First-principles data

Within r2SCAN+rVV10, intermetallic SrCa8Bi6 in R-3 is found to have an incompressibility of 31 GPa.
Y2HfInN (yttrium hafnium indium nitride) in P4/mmm was studied in r²SCAN, where its local magnetic moment on Y equals 0.04 Bohr magnetons, its local magnetic moment on Hf equals 0.17 Bohr magnetons and its local magnetic moment on In equals -0.04 Bohr magnetons.
intermetallic HfTaMn in I4mm was studied in r²SCAN, where its abs(C_Q) for Ta equals 1024 MHz, its highest Ta NQR frequency equals 219 MHz and its zz component of the Mn electric-field-gradient tensor in its principal axis system equals -0.02 ×10²¹ V/m².
Pd2P2O7 in C2/m was studied in r²SCAN, where its enthalpy of formation equals -1.59 eV per atom.
Ba2SnGe3 in Fmmm was studied in r²SCAN, where its germanium 4s occupation number per atom equals 1.5, its centre of gravity of the occupied Ge 4s states with respect to the Fermi energy equals -8.40 eV, its germanium 4p occupation number per atom equals 3.1 and its centre of gravity of the occupied Ge 4p states with respect to the Fermi energy equals -2.73 eV.
Sr2YAsO6 in Fm-3m was studied in r2SCAN shifted to the HSE06 gap, where its E_onset (direct absorption, α = 10/μm) equals 7.00 eV, its α at 589 nm (direct transitions only) equals 0.00 per μm and its ideal solar cell efficiency for a 0.5 μm thick absorber with direct absorption only equals 0.0 %.
intermetallic Ba2Ga5Al3 in P-4m2 was studied in r²SCAN, where its aluminum 3p occupation number per atom equals 2.3 and its centre of gravity of the occupied Al 3p states with respect to the Fermi energy equals -3.03 eV.
intermetallic CoZn2 in Cmcm was studied in r²SCAN, where its elastic constant C44 equals 70.8 GPa, its elastic constant C55 equals 42.5 GPa and its elastic constant C66 equals 19.8 GPa.
Within r²SCAN, intermetallic BaLa2In3 in P4/mmm is found to have an energy width ΔE of the hyperbolic window of 0.00 eV and a mean imaginary part of the interband dielectric function from 800 to 2500 nm of 34.
KNaAl2H8 (potassium sodium aluminum hydride) in R-3m was studied in r²SCAN, where its CBM effective mass equals 0.59 m_0.
Sr2Au15Sb2 (strontium gold antimonide) in R-3m was studied in r²SCAN, where its gold 5d occupation number per atom equals 9.8, its centre of gravity of the occupied Au 5d states with respect to the Fermi energy equals -4.46 eV, its antimony 5s occupation number per atom equals 1.8, its centre of gravity of the occupied Sb 5s states with respect to the Fermi energy equals -9.50 eV, its antimony 5p occupation number per atom equals 3.5 and its centre of gravity of the occupied Sb 5p states with respect to the Fermi energy equals -3.66 eV.
Cs2S5O16 in P2_1 was studied in r²SCAN, where its elastic constant C46 equals 1.3 GPa.
C16H13ClINO in P-1 was studied in r2SCAN+rVV10, where its abs(C_Q) for N equals 4.84 MHz, its highest N NQR frequency equals 3.74 MHz, its zz component of the I electric-field-gradient tensor in its principal axis system equals 113 ×10²¹ V/m², its asymmetry parameter of the electric field gradient at I equals 0.12, its abs(C_Q) for I equals 1885 MHz and its highest I NQR frequency equals 564 MHz.
Within r²SCAN, Ni2Pt5Si (nickel platinum silicide) in Pbam is found to have a DOS at the Fermi level of 0.45 per eV per atom.
intermetallic MnNi2Cu in I-4m2 was studied in r²SCAN, where its unscreened free-carrier plasma energy ħω_p equals 3.80 eV, its lowest unscreened intraband plasma energy over electric-field directions equals 3.00 eV, its energy of the lowest plasmon mode equals 11.15 eV, its localised surface plasmon Q factor (−ε_1/ε_2) for 633 nm light equals 0.31, its fraction of incident sunlight absorbed by an opaque specimen equals 35 % and its VLT (10 nm film) equals 18 %.
Within r²SCAN, intermetallic ZrAu9 in C2/m is found to have a plasma energy of 4.39 eV, a Fermi velocity v_F (rms) of 6.10 ×10⁵ m/s, a ρ·λ of 17.0 ×10⁻¹⁶ Ω m², a minimum plasma energy ħω_p of 3.97 eV, a maximum plasma energy ħω_p of 4.75 eV and a product of resistivity and electron mean free path along the most favourable axis of 15.8 ×10⁻¹⁶ Ω m².